Simulation summary

When AgIr in P4/mmm is calculated with vdW-DF-cx (remark: doubtful: it includes the strain energy of another functional's geometry), the alloy formation energy referenced to the Fm-3m phases of iridium and silver is 594.3 meV/atom.